Calculations on Ti substituting for Ru at the RuAl(110)/N-terminated TiN(111) coincidence interface (most stable site, one solute atom per 1.64 nm², matched at 13:21 surface cells, rotated by 11.3°, TiN strained by 1.7% and -1.2%) with DFT (r2SCAN) (remark: an idealized interface, with no sites tried inside the TiN) yield a smallest Ti-N spacing around the Ti solute of 1.96 angstrom, a smallest Ti-Al spacing around the Ti solute of 2.62 angstrom, a Bader charge of the Ti solute of 1.57 e and a Ti solute Voronoi volume of 12.1 Å³.

Calculations on an In atom (bonded to 5 O; 2.57 Å from the defect) at interstitial H (charge -1; as a hydroxyl; nearest metals Ga at 2.5 Å, In at 2.6 Å, In at 2.7 Å, Zn at 2.8 Å and In at 2.8 Å) in amorphous In-Ga-Zn-O (In:Ga:Zn = 3:1:1) with DFT (r2SCAN) (remark: not checked against measurements; a learned potential made the glass; it may ionize in a larger cell; metals trap two of the electrons, and in HSE06 such forms are almost never as stable as charge +1; without the cell's charged background, about 0.2 eV higher per unit of positive charge; with the core hole its sign may differ) yield an In 1s binding energy shift in the initial-state approximation, relative to the In mean in the pristine film of 0.36 eV and a defect-induced initial-state shift in the In 1s binding energy of the same atom of -0.02 eV.

Calculations on the gas-phase ligand exchange MoO2F2 + Al(N(CH3)2)3 → MoO2(N(CH3)2)F + Al(N(CH3)2)2F with PBE0-D3(BJ)//ωB97X-D3(BJ) (remark: not checked against measurements) yield an enthalpy of reaction at 298 K of -90.6 kJ/mol.

Calculations on SiClF₃* dissociation to SiClF₂* + F* on the Ti₅Si₃(0001) surface exposing both Si and Ti with optB88-vdW//rev-vdW-DF2 (remark: not checked against measurements; the program warned about an electronic state) yield a ΔrE for separately adsorbed species of -1.42 eV.